Calculated properties

According to r2SCAN+D3, claudetite I (As2O3) has a sliding barrier ΔE_slide of 5.00 meV Å⁻² and a sliding energy barrier (higher value if there are two interlayer gaps) of 5.00 meV Å⁻². According to r2SCAN+rVV10, ClPSi3 in Pmn21, No. 31 has a sliding barrier ΔE_slide of 0.81 meV Å⁻² and a sliding energy barrier (higher value if there are two interlayer gaps) of 0.81 meV Å⁻². At the r2SCAN+D4 level, hexagonal Ge2Sb2Te5 in P-3m1, No. 164 shows a sliding barrier ΔE_slide of 1.99 meV Å⁻² and a sliding energy barrier (higher value if there are two interlayer gaps) of 1.99 meV Å⁻².